According to r²SCAN, the (110) surface of MoPd2Si3 (Pmc21) (9.6 Å film) has an electron work function of 4.8 eV.

At the HSE level, the point defect Y_Sr (14-fold site) in Ba2Sr3InGa5 (P-6m2, #187) (on 1 of 12 sublattice sites) shows a ΔE_sub of 0.0 eV.

According to r2SCAN+D3(BJ), SbAsSe4 (Cm, #8) has a ΔH_f of -0.1 eV atom⁻¹.

At the HSE level, V3Ru (Cmcm) shows a calculated bandgap of 0.0 eV.

According to r2SCAN-L, Ru11Rh3 (P3m1) (remark: doubtful: it includes the strain energy of another functional's geometry) has a ΔH_f of 0.0 eV atom⁻¹.

At the r²SCAN level, the (001) surface of WTaAs3 (C2/m) (8.0 Å film) shows an average DOS within approximately ±0.2 eV of the Fermi level of 0.497 states/eV per atom.

At the HSE level, the Zr4VCN4(110) surface (I4mm, #107) (4.5-Å-thick slab) shows a calculated bandgap of 0.0 eV.

According to HSE06+D3(BJ), a neutral Se vacancy (site 2 of 8) in ZrSn4S2Se8 (P1) (30-atom cell) has a calculated largest energy gap near the Fermi level of 0.930 eV and a calculated E_LUMO − E_HOMO of 0.930 eV.

At the HSE level, the Rh2Pt(0001) surface (P-3m1, #164) (13.2-Å-thick slab) shows a calculated bandgap of 0.0 eV.

At the r²SCAN level, Hf4FeZn (P4/mmm, #123) (remark: doubtful: a missing or small moment may come from starting with too little spin, or none) shows a B_0 of 130 GPa.

According to SevenNet-l3i5 (machine-learned potential), the point defect Cd_Ag (13-fold site) in Ag2Cu3 (P4/nmm, #129) (on 1 of 16 sublattice sites) has a ΔE_sub of -0.2 eV.

At the r²SCAN level, La6BiAs3Te2 (P-1) shows a lattice constant a of 4.478 Å, a unit cell dimension b of 9.065 Å and a cell length c of 10.11 Å.